Calculated properties

[optB86b-vdW on r2SCAN geometries] HfN (hafnium(III) nitride) (Fm3̄m, #225), La diffusion via vacancies, substituting for Hf, as a complex with a vacant Hf site (remark: the same calculation in r2SCAN missed its lab check): activation energy for diffusion with a frozen-in vacancy concentration = 4.47 eV
[RPBE on r2SCAN geometries] RuSi (Pm-3m), Ga migration by the vacancy mechanism, on Ru's site, paired with a vacancy of Ru (remark: the same calculation in r2SCAN missed its lab check; may not be converged with the cell's size): activation energy for diffusion with a frozen-in vacancy concentration = 2.99 eV